Within r2SCAN shifted to the HSE06 gap, beta-Sn2P2O7 (P-1) is found to have a long-wavelength refractive index of 1.80, a high-frequency dielectric constant ε∞ of 3.24, a RI at 589 nm of 1.84, a long-wavelength Δn of 0.048, an optical birefringence at 589 nm of 0.056 and an Abbe's number of 29.

orthorhombic perovskite strontium hafnate (Pnma, orthorhombic) was studied in r2SCAN shifted to the HSE06 gap, where its long-wavelength refractive index equals 1.95, its high-frequency dielectric constant ε∞ equals 3.81, its RI at 589 nm equals 1.98, its long-wavelength Δn equals 0.009, its optical birefringence at 589 nm equals 0.010 and its Abbe's number equals 45.

Within r2SCAN+U+rVV10 shifted to the HSE06 gap, AgCoCl₃ (C2/c, monoclinic) is found to have a long-wavelength refractive index of 1.87, a high-frequency dielectric constant ε∞ of 3.49, a RI at 589 nm of 1.91, a long-wavelength Δn of 0.035, an optical birefringence at 589 nm of 0.047 and an Abbe's number of 24.

Li₂Mn(CO₃)(SO₄) (P2₁/m, monoclinic) was studied in r2SCAN+U shifted to the HSE06 gap, where its long-wavelength refractive index equals 1.58, its high-frequency dielectric constant ε∞ equals 2.50, its RI at 589 nm equals 1.59, its long-wavelength Δn equals 0.081, its optical birefringence at 589 nm equals 0.085 and its Abbe's number equals 67.

Within r2SCAN shifted to the HSE06 gap, Th2Te3O11 (P21/c) is found to have a long-wavelength refractive index of 2.10, a high-frequency dielectric constant ε∞ of 4.40, a RI at 589 nm of 2.15, a long-wavelength Δn of 0.064, an optical birefringence at 589 nm of 0.076 and an Abbe's number of 31.

Within r2SCAN+rVV10 shifted to the HSE06 gap, Na₂Sc₂PaSe₆ (C2/m, monoclinic) is found to have a long-wavelength refractive index of 2.40, a high-frequency dielectric constant ε∞ of 5.76, a RI at 589 nm of 2.43, a long-wavelength Δn of 0.254, an optical birefringence at 589 nm of 0.253 and a lowest photon energy with direct absorption coefficient α_dir ≥ 1 μm⁻¹ of 1.77 eV.

Within r2SCAN+U shifted to the HSE06 gap, KMoO(PO4)Cl (P4/nmm) is found to have a long-wavelength refractive index of 1.77, a high-frequency dielectric constant ε∞ of 3.12, a RI at 589 nm of 1.81, a long-wavelength Δn of 0.157, an optical birefringence at 589 nm of 0.170 and an Abbe's number of 23.

Within r2SCAN+U shifted to the HSE06 gap, MgV4O10 (Pm) is found to have a long-wavelength refractive index of 2.26, a high-frequency dielectric constant ε∞ of 5.12, a RI at 589 nm of 2.41, a long-wavelength Δn of 0.195, an optical birefringence at 589 nm of 0.299 and a lowest photon energy with direct absorption coefficient α_dir ≥ 1 μm⁻¹ of 2.60 eV.

C₁₂H₁₆N₆O₂₀Zn (P-1, triclinic) was studied in r2SCAN+rVV10 shifted to the HSE06 gap, where its long-wavelength refractive index equals 1.89, its high-frequency dielectric constant ε∞ equals 3.59, its RI at 589 nm equals 2.05, its long-wavelength Δn equals 0.615, its optical birefringence at 589 nm equals 0.801 and its Abbe's number equals 4.6.

Within r2SCAN shifted to the HSE06 gap, LiLa₃SnS₇ (P6₃, hexagonal) is found to have a long-wavelength refractive index of 2.49, a high-frequency dielectric constant ε∞ of 6.19, a RI at 589 nm of 2.63, a long-wavelength Δn of 0.003, an optical birefringence at 589 nm of 0.009 and an Abbe's number of 13.

CdRhIO6 (P-31c) was studied in r2SCAN shifted to the HSE06 gap, where its long-wavelength refractive index equals 2.24, its high-frequency dielectric constant ε∞ equals 5.03, its RI at 589 nm equals 2.36, its long-wavelength Δn equals 0.287, its optical birefringence at 589 nm equals 0.372 and its lowest photon energy with direct absorption coefficient α_dir ≥ 1 μm⁻¹ equals 2.92 eV.

CsKGeSeS₂ (C2/m, monoclinic) was studied in r2SCAN+rVV10 shifted to the HSE06 gap, where its long-wavelength refractive index equals 2.00, its high-frequency dielectric constant ε∞ equals 4.02, its RI at 589 nm equals 2.08, its long-wavelength Δn equals 0.157, its optical birefringence at 589 nm equals 0.189 and its Abbe's number equals 18.

Within r2SCAN shifted to the HSE06 gap, (NH₄)₂NaAlF₆ (Fm-3m, cubic) is found to have a long-wavelength refractive index of 1.40, a high-frequency dielectric constant ε∞ of 1.97, a RI at 589 nm of 1.41, an Abbe's number of 120, a lowest photon energy with direct absorption coefficient α_dir ≥ 1 μm⁻¹ of 9.41 eV and a calculated absorption onset energy minus bandgap of 0.34 eV.

Within r2SCAN+rVV10 shifted to the HSE06 gap, C10H19Cl2N5O2 (P21) is found to have a long-wavelength refractive index of 1.63, a high-frequency dielectric constant ε∞ of 2.67, a RI at 589 nm of 1.65, a long-wavelength Δn of 0.059, an optical birefringence at 589 nm of 0.061 and an Abbe's number of 44.

Bi₃ScTi₃O₁₂ (Pc, monoclinic) was studied in r2SCAN shifted to the HSE06 gap, where its long-wavelength refractive index equals 2.32, its high-frequency dielectric constant ε∞ equals 5.39, its RI at 589 nm equals 2.40, its long-wavelength Δn equals 0.056, its optical birefringence at 589 nm equals 0.064 and its Abbe's number equals 23.

Within r2SCAN+U shifted to the HSE06 gap, Ba₄YCo₃O₁₂ (Cm, monoclinic) is found to have a long-wavelength refractive index of 2.44, a high-frequency dielectric constant ε∞ of 5.94, a RI at 589 nm of 2.72, a long-wavelength Δn of 0.176, an optical birefringence at 589 nm of 0.236 and a lowest photon energy with direct absorption coefficient α_dir ≥ 1 μm⁻¹ of 1.73 eV.

Ba4SbAsBr2 (P2/m) was studied in r2SCAN+rVV10 shifted to the HSE06 gap, where its long-wavelength refractive index equals 2.45, its high-frequency dielectric constant ε∞ equals 6.00, its RI at 589 nm equals 2.78, its long-wavelength Δn equals 0.037, its optical birefringence at 589 nm equals 0.090 and its lowest photon energy with direct absorption coefficient α_dir ≥ 1 μm⁻¹ equals 1.59 eV.

RbLaSiSe₄ (P2₁/m, monoclinic) was studied in r2SCAN+rVV10 shifted to the HSE06 gap, where its long-wavelength refractive index equals 2.31, its high-frequency dielectric constant ε∞ equals 5.36, its RI at 589 nm equals 2.45, its long-wavelength Δn equals 0.091, its optical birefringence at 589 nm equals 0.122 and its Abbe's number equals 13.

Within r2SCAN+rVV10 shifted to the HSE06 gap, antimony trichloride difluoride (SbCl₃F₂) (I-4, tetragonal) is found to have a long-wavelength refractive index of 1.70, a high-frequency dielectric constant ε∞ of 2.89, a RI at 589 nm of 1.73, a long-wavelength Δn of 0.005, an optical birefringence at 589 nm of 0.006 and an Abbe's number of 27.

KNaV4O9·2H2O (C2/c) was studied in r2SCAN+U shifted to the HSE06 gap, where its long-wavelength refractive index equals 1.76, its high-frequency dielectric constant ε∞ equals 3.09, its RI at 589 nm equals 1.79, its long-wavelength Δn equals 0.204, its optical birefringence at 589 nm equals 0.212 and its Abbe's number equals 32.

Na₂AgPdF₆ (P1, triclinic) was studied in r2SCAN shifted to the HSE06 gap, where its long-wavelength refractive index equals 1.96, its high-frequency dielectric constant ε∞ equals 3.84, its RI at 589 nm equals 2.51, its long-wavelength Δn equals 0.249, its optical birefringence at 589 nm equals 0.428 and its lowest photon energy with direct absorption coefficient α_dir ≥ 1 μm⁻¹ equals 1.89 eV.

Within r2SCAN+rVV10 shifted to the HSE06 gap, SrCaIn₂Br₆ (R3, rhombohedral) is found to have a long-wavelength refractive index of 1.93, a high-frequency dielectric constant ε∞ of 3.73, a RI at 589 nm of 2.00, a long-wavelength Δn of 0.029, an optical birefringence at 589 nm of 0.031 and an Abbe's number of 18.

Within r2SCAN+U shifted to the HSE06 gap, tavorite-type lithium vanadium fluorophosphate is found to have a long-wavelength refractive index of 1.69, a high-frequency dielectric constant ε∞ of 2.87, a RI at 589 nm of 1.72, a long-wavelength Δn of 0.111, an optical birefringence at 589 nm of 0.126 and an Abbe's number of 37.

CsCrP₂Se₇ (C2, monoclinic) was studied in r2SCAN+rVV10 shifted to the HSE06 gap, where its long-wavelength refractive index equals 2.50, its high-frequency dielectric constant ε∞ equals 6.23, its RI at 589 nm equals 2.77, its long-wavelength Δn equals 0.254, its optical birefringence at 589 nm equals 0.420 and its lowest photon energy with direct absorption coefficient α_dir ≥ 1 μm⁻¹ equals 2.49 eV.